First-principles data

formula & system & method & remark & result \\
\hline
amorphous mixed oxide of indium, gallium and zinc in the atomic proportions 1:3:6 & Ga atom (bonded to 4 O; to 5 O without the defect; 3.22 Å from the defect) at an O vacancy holding two H (charge +2; as one H on metal and a hydroxyl; the missing O was bonded to 1 Ga and 3 Zn; nearest metals Ga at 1.6 Å, Zn at 2.1 Å, Zn at 2.1 Å, Zn at 2.6 Å and In at 3.4 Å) & r2SCAN & such values missed their lab check; a learned potential made the glass & quadrupole coupling C_Q of ⁷¹Ga 25.9 MHz; field-gradient asymmetry η 0.70 \\
amorphous In-Ga-Zn oxide (In:Ga:Zn = 1:4:1) & Ga atom (bonded to 4 O; 3.79 Å from the defect) at an O vacancy holding two H (charge +2; as one H on metal and a hydroxyl; the missing O was bonded to 2 Ga and 1 Zn; nearest metals Ga at 1.9 Å, Ga at 2.2 Å, Zn at 2.6 Å, Ga at 3.0 Å and Ga at 3.6 Å) & LAK on r²SCAN geometries & such values missed their lab check; a learned potential made the glass & quadrupole coupling C_Q of ⁷¹Ga -19.5 MHz \\
amorphous In-Ga-O with In:Ga = 1:2 & Ga atom (bonded to 5 O; 3.84 Å from the defect) at an O vacancy holding one H (charge +1; as H on metal; the missing O was bonded to 1 In and 3 Ga; nearest metals Ga at 1.9 Å, Ga at 1.9 Å, Ga at 2.2 Å, In at 2.3 Å and Ga at 3.4 Å) & r2SCAN & such values missed their lab check; a learned potential made the glass; the sign means little, as η is near 1 & quadrupole coupling C_Q of ⁷¹Ga 16.7 MHz; field-gradient asymmetry η 0.91 \\
amorphous In-Ga-Zn oxide (In:Ga:Zn = 2:3:1) & Ga atom (bonded to 4 O; to 5 O without the defect; 2.37 Å from the defect) at an O vacancy holding one H (charge +1; as H on metal; the missing O was bonded to 2 In and 2 Ga; nearest metals Ga at 1.9 Å, Ga at 2.4 Å, In at 2.4 Å, In at 2.8 Å and In at 3.4 Å) & r2SCAN & such values missed their lab check; a learned potential made the glass & quadrupole coupling C_Q of ⁷¹Ga 15.0 MHz; field-gradient asymmetry η 0.68 \\
amorphous Ga2O3 & Ga atom (bonded to 6 O at 1.94 to 2.10 Å), defect-free, quenched sample 6 & HSE06 on r²SCAN geometries & such values missed their lab check; a learned potential made the glass & quadrupole coupling C_Q of ⁷¹Ga -8.3 MHz \\
amorphous Ga-Zn-O with Ga:Zn = 2:1 & Ga atom (bonded to 4 O; 2.45 Å from the defect) at interstitial H (charge -1; as a hydroxyl; nearest metals Ga at 2.4 Å, Zn at 2.6 Å, Zn at 2.7 Å, Zn at 3.1 Å and Ga at 3.2 Å) & LAK on r²SCAN geometries & such values missed their lab check; a learned potential made the glass; metals trap two of the electrons; the sign means little, as η is near 1 & quadrupole coupling C_Q of ⁷¹Ga 16.7 MHz \\
amorphous Ga-Zn oxide (Ga:Zn = 1:2) & Ga atom (bonded to 4 O; 3.57 Å from the defect) at an O vacancy with one H 4.0 Å away (charge -1; as H on metal; the missing O was bonded to 1 Ga and 2 Zn; the metals nearest to the vacant site are Zn at 1.4 Å, Zn at 1.7 Å, Ga at 2.1 Å, Ga at 3.1 Å and Zn at 3.2 Å) & HSE06 on r²SCAN geometries & such values missed their lab check; a learned potential made the glass; metals trap two of the electrons, and in HSE06 such forms are almost never as stable as charge +1 & quadrupole coupling C_Q of ⁷¹Ga 11.2 MHz \\
amorphous mixed oxide of indium, gallium and zinc in the atomic proportions 1:1:4 & Ga atom (bonded to 4 O; 3.78 Å from the defect) at an O vacancy holding one H (charge +1; as H on metal; the missing O was bonded to 1 In and 2 Zn; nearest metals Zn at 1.7 Å, Zn at 1.7 Å, Zn at 2.8 Å, In at 3.0 Å and In at 3.3 Å) & LAK on r²SCAN geometries & such values missed their lab check; a learned potential made the glass; includes a lasting rearrangement of the glass & quadrupole coupling C_Q of ⁷¹Ga 16.8 MHz \\
amorphous mixed oxide of indium, gallium and zinc in the atomic proportions 1:2:1 & Ga atom (bonded to 5 O at 1.85 to 2.30 Å), pristine, quenched model 8 & HSE06 on r²SCAN geometries & such values missed their lab check; a learned potential made the glass & quadrupole coupling C_Q of ⁷¹Ga 22.1 MHz \\
amorphous In-Ga-O with In:Ga = 1:1 & Ga atom (bonded to 4 O at 1.83 to 1.89 Å), pristine, quenched model 7 & HSE06 on r²SCAN geometries & such values missed their lab check; a learned potential made the glass & quadrupole coupling C_Q of ⁷¹Ga 14.7 MHz \\
amorphous In-Ga-O with In:Ga = 1:5 & Ga atom (with a share of the trapped electrons; neighbours O at 1.88, 1.97 and 2.03 Å; nearest metal Ga at 2.52 Å; 1.51 Å from the defect) at an O vacancy with one H 2.2 Å away (charge -1; as H on metal; the missing O was bonded to 3 Ga; the metals nearest to the vacant site are Ga at 1.5 Å, Ga at 1.6 Å, Ga at 2.2 Å, In at 3.2 Å and Ga at 3.4 Å) & LAK on r²SCAN geometries & such values missed their lab check; a learned potential made the glass; metals trap two of the electrons, and in HSE06 such forms are almost never as stable as charge +1 & quadrupole coupling C_Q of ⁷¹Ga 24.8 MHz; field-gradient asymmetry η 0.71 \\
amorphous Ga-Zn-O with Ga:Zn = 5:1 & Ga atom (bonded to 4 O at 1.80 to 1.94 Å), pristine, quenched model 7 & HSE06 on r²SCAN geometries & such values missed their lab check; a learned potential made the glass & quadrupole coupling C_Q of ⁷¹Ga 25.7 MHz \\
amorphous mixed oxide of indium, gallium and zinc in the atomic proportions 1:3:2 & Ga atom (bonded to 4 O; 2.39 Å from the defect) at interstitial H (charge +1; as a hydroxyl; nearest metals Ga at 2.4 Å, In at 2.5 Å, In at 2.5 Å, Zn at 2.7 Å and Ga at 2.9 Å) & HSE06 on r²SCAN geometries & such values missed their lab check; a learned potential made the glass & quadrupole coupling C_Q of ⁷¹Ga 19.9 MHz \\
amorphous mixed oxide of indium, gallium and zinc in the atomic proportions 4:2:3 & Ga atom (bonded to 5 O; 3.75 Å from the defect) at an O vacancy with one H 3.5 Å away (charge -1; as H on metal; the missing O was bonded to 3 In and 1 Zn; the metals nearest to the vacant site are In at 1.9 Å, In at 2.2 Å, In at 2.2 Å, In at 2.4 Å and Zn at 2.9 Å) & r2SCAN & such values missed their lab check; a learned potential made the glass; it may ionize in a larger cell; metals trap two of the electrons, and in HSE06 such forms are almost never as stable as charge +1 & quadrupole coupling C_Q of ⁷¹Ga 22.0 MHz; field-gradient asymmetry η 0.32 \\
amorphous In-Ga-O with In:Ga = 2:1 & Ga atom (bonded to 4 O; 2.79 Å from the defect) at an O vacancy (charge +2; the missing O was bonded to 1 In and 2 Ga; nearest metals Ga at 2.1 Å, In at 2.2 Å, Ga at 2.6 Å, Ga at 2.8 Å and In at 3.6 Å) & HSE06 on r²SCAN geometries & such values missed their lab check; a learned potential made the glass; includes a lasting rearrangement of the glass; the sign means little, as η is near 1 & quadrupole coupling C_Q of ⁷¹Ga 21.3 MHz \\
amorphous mixed oxide of indium, gallium and zinc in the atomic proportions 2:1:2 & Ga atom (bonded to 4 O; 3.36 Å from the defect) at interstitial H (charge -1; as H on metal; nearest metals Ga at 1.6 Å, Ga at 1.9 Å, Zn at 3.1 Å, In at 3.1 Å and Ga at 3.4 Å) & r2SCAN & such values missed their lab check; a learned potential made the glass; usually not the lowest form at this charge; includes a lasting rearrangement of the glass & quadrupole coupling C_Q of ⁷¹Ga -19.1 MHz; field-gradient asymmetry η 0.18 \\